Q: What does TASK give for a C vacancy with added 4 H near the interface of SiO2 on the polar faces of 4H-SiC (3.8 Å into the 4H-SiC from interface 1, the Si face, (0001), of 4H-SiC against SiO2) (remark: one site in one model; shallow levels aren't counted)?
A: The stable charge state q at EF = EV (4H-SiC) is 2 e and the lowest-formation-energy charge state at the 4H-SiC conduction band minimum is 0.00 e.